First-principles data

vdW-DF3-opt2 gives a neutral vacancy on the beryllium sublattice (14-fold site) in Be12Nb (I4/mmm) (periodic cell with 52 atoms) a D(E) averaged from about 0.4 eV below to about 0.4 eV above EF of 0.225 states/eV per atom.

HSE06 hybrid DFT gives HfTiNi2Cu2Ga2 (P-4m2) a D(E) averaged from about 0.4 eV below to about 0.4 eV above EF of 0.300 states/eV per atom.

r2SCAN meta-GGA gives a neutral Ru-on-Hf antisite in Hf2Ru6C (Fm-3m) (36-atom cell) a D(E) averaged from about 0.4 eV below to about 0.4 eV above EF of 0.804 states/eV per atom.

r²SCAN-L predicts that lead on the tin site (11-fold site) in Pd2Sn (P-62m) (11.1% Pb-doped) (remark: doubtful) has a D(E) averaged from about 0.4 eV below to about 0.4 eV above EF of 0.300 states/eV per atom.